[rMS-RPBEl] orthorhombic BaH2TeO2F4(100) surface in Pmn21, 16.4 Å thick film: ionization potential (IP) = 6.76 eV